Simulation summary

Pt3S2Se6Sn, two-dimensional (2D) nanosheet, +1.6% uniaxial strain along the shortest lattice vector, other dimensions fixed; PBE; ionization energy 5.56 eV
Al5InP6 [Cm]; r2SCAN; hole mass (harmonic mean over directions) 0.358 m_e
Al2CoNi2Ti [P3m1], (0001) in-plane biaxial strain of +3%; PBE; strain normal to the (0001) plane -1.574 %
N4Ti7Zr [Amm2]; PBEsol (remark: doubtful: it includes the strain energy of another functional's geometry); formation energy -1.44 eV per atom
perovskite BiO3Sr; HSE06@PBE; theoretical band gap 1.13 eV
anti-CdCl2-type Cs2O [R-3m], (0001) in-plane biaxial strain of -1.2%; PBEsol; electron effective mass 0.36 electron masses
AsCd2I [R-3m]; PBEsol; density of states within about 0.2 eV of the Fermi level 0.234 states/eV per atom; mean Fermi velocity 6.376 10⁵ m/s
HfO8Zr3 [P-4m2], (001) in-plane biaxial strain of +1%; mBJ; theoretical band gap 5.00 eV
CN3Ti8 [C222], (001) in-plane biaxial strain of +1%; GFN1-xTB (tight binding); volume 12.5 Å³ per atom
LuBiTi2O6 [P4/mmm]; LDA; lowest optical phonon at the zone centre (negative if imaginary) -116.2 cm⁻¹
B2NP [P-6m2]; rev-vdW-DF2; theoretical smallest direct gap 0.495 eV
stishovite (O2Si); revTPSS; energy relative to the C2221 structure 76.34 meV/atom